DFT results

With PBE0-D3(BJ)//ωB97X-D3(BJ), we obtain for the gas-phase dissociative ionization e⁻ + Ru(CO)4(PH3) → Ru(CO)4⁺ + PH3 + 2 e⁻ (remark: not checked against measurements) an E_th (thermochemical, 0 K) of 8.77 eV.

With PBE0-D3(BJ)//ωB97X-D3(BJ), we obtain for the reaction SiHF2Cl(g) + e⁻ → SiF2Cl⁺(g) + H⁻(g) + e⁻ (remark: not checked against measurements) an E_th (thermochemical, 0 K) of 12.00 eV.

Calculations on dissociative electron attachment to gas-phase InCl2(NC4H8) forming NC4H8⁻ and InCl2 (ligand: pyrrolidino) with ωB97M-V//ωB97X-D3(BJ) (remark: not checked against measurements) yield an E_th (thermochemical, 0 K) of 1.82 eV.

With r²SCAN-D4//ωB97X-D3(BJ), we obtain for the gas-phase DEA channel Zn(NCO)2 + e⁻ → Zn(NCO)⁻ + NCO (remark: not checked against measurements) an E_th (thermochemical, 0 K) of 2.11 eV.

With ωB97M-V//ωB97X-D3(BJ), we obtain for the dissociative attachment process e + PbS2 → S + PbS⁻ in the gas phase (remark: not checked against measurements) an E_th (thermochemical, 0 K) of 0.69 eV.

Calculations on the dissociative attachment process e + ZnF(NH2) → F + Zn(NH2)⁻ in the gas phase with CCSD(T)//ωB97X-D3(BJ) (remark: not checked against measurements) yield an E_th (thermochemical, 0 K) of 4.27 eV.

With B2GP-PLYP-D3(BJ)//ωB97X-D3(BJ), we obtain for the gas-phase dissociative electron attachment e⁻ + SnF(NH2)2 → Sn(NH2)2⁻ + F (remark: not checked against measurements) an E_th (thermochemical, 0 K) of 3.01 eV.

With ωB97M-V//ωB97X-D3(BJ), we obtain for the gas-phase ion-pair formation e⁻ + AlMe2(NiPr2) → AlMe2⁻ + NiPr2⁺ (rearranged) + e⁻ (remark: not checked against measurements) an E_th (thermochemical, 0 K) of 8.24 eV.